{"formula": "SrZnOTe", "sg": "P2_12_12_1, #19", "xc": "HSE06 hybrid DFT", "computed least direct gap [eV]": 2.99, "computed band gap with spin-orbit coupling [eV]": 2.82, "computed least direct gap with spin-orbit coupling [eV]": 2.82}
{"formula": "CaU2Si2O10(OH)2·5H2O", "sg": "P2_1, #4", "xc": "r2SCAN meta-GGA", "electron density of states mass [m_e]": 15, "effective density of conduction states at 300 K [per cm³]": 1.4e+21, "distance to the next conduction band [eV]": 0.00, "hole mass [m_e]": 1.1, "hole density of states mass [m_e]": 1.8, "effective density of valence states at 300 K [per cm³]": 6.3e+19}
{"formula": "Li5Si2As4", "sg": "C2/m, #12", "xc": "r2SCAN meta-GGA", "colour CIELAB (L*)": 60, "colour CIELAB (a*)": -4, "colour CIELAB (b*)": -7, "colour CIELAB (C*)": 8}
{"formula": "Mn15SnO24", "sg": "R-3, #148", "xc": "r2SCAN+U", "nearest neighbours (Mn–O) [Å]": 1.91, "nearest neighbours (Sn–O) [Å]": 2.06}
{"formula": "ordered YGa0.5Al0.5", "sg": "P2_1/m, #11", "xc": "r2SCAN meta-GGA", "remark": "metallic, and in good metals electrons carry most of the heat", "bulk over shear modulus": 1.56, "longitudinal sound speed [km/s]": 5.24, "transverse sound speed [km/s]": 3.08, "mean sound speed [km/s]": 3.41, "Debye temperature [K]": 349, "minimum lattice thermal conductivity [W/(m K)]": 0.75}
{"formula": "FrAuI2Cl", "sg": "I4/mmm, #139", "xc": "r2SCAN+rVV10", "field gradient Vzz (Cl) [×10²¹ V/m²]": 20.3, "field gradient's asymmetry (Cl)": 0.00, "quadrupole coupling size (Cl) [MHz]": 40.2, "highest NQR line (Cl) [MHz]": 20.1}
{"formula": "ZrZn", "sg": "Pnma, #62", "xc": "r2SCAN meta-GGA", "nearest neighbours (Zn–Zn) [Å]": 2.76, "nearest neighbours (Zr–Zn) [Å]": 2.78}
{"formula": "W3Ni2N", "sg": "P4_132, #213", "xc": "r2SCAN meta-GGA", "reflectance (450 nm) [%]": 56, "reflectance (550 nm) [%]": 59, "reflectance (633 nm) [%]": 58, "reflectance (650 nm) [%]": 58}
{"formula": "FeNi6Ga", "sg": "P4/mmm, #123", "xc": "r2SCAN meta-GGA", "site moments (Fe) [μB]": 3.20, "site moments (Ga) [μB]": -0.03}
{"formula": "SrSnSiS4", "sg": "P21/m", "case": "119Sn Mössbauer spectrum", "xc": "r2SCAN meta-GGA", "isomer shift against CaSnO3 or SnO2 (Sn) [mm/s]": 3.91, "quadrupole splitting (Sn) [mm/s]": 0.23, "field gradient Vzz (Sn) [×10²¹ V/m²]": -2.61, "field gradient's asymmetry (Sn)": 0.66}
{"formula": "Fe5Sb(PO4)6", "sg": "P1, #1", "xc": "r2SCAN+U", "shear modulus [GPa]": 44.7, "Young's modulus [GPa]": 121, "Poisson ratio": 0.36, "density [g/cm³]": 3.64, "hydrostatic bulk modulus [GPa]": 139, "universal anisotropy index": 1.0}
{"formula": "PdAsSe4", "sg": "P2/m, #10", "xc": "r2SCAN+rVV10", "volume [Å³/atom]": 22.0}
{"formula": "SrGeP2", "sg": "I-42d, #122", "xc": "r2SCAN shifted to the HSE06 gap", "computed onset above band gap [eV]": 1.02, "onset of direct absorption at 10 per μm [eV]": 2.69, "direct absorption at 589 nm [per μm]": 0.025, "efficiency of an ideal solar cell 0.5 μm thick by direct absorption [%]": 8.0}
{"formula": "TiP4O12", "sg": "C2/c, #15", "xc": "r2SCAN meta-GGA", "mean Bader basin volume (Ti) [Å³]": 6.8, "mean Bader basin volume (P) [Å³]": 2.9, "mean Bader basin volume (O) [Å³]": 16.0}
{"formula": "Fr4TlF5", "sg": "I4, #79", "xc": "r2SCAN meta-GGA", "formation energy [eV/atom]": -2.58}
{"formula": "Ni2RuPt", "sg": "P4/mmm, #123", "xc": "r2SCAN meta-GGA", "permittivity at 633 nm (ε1)": -26, "permittivity at 633 nm (ε2)": 28}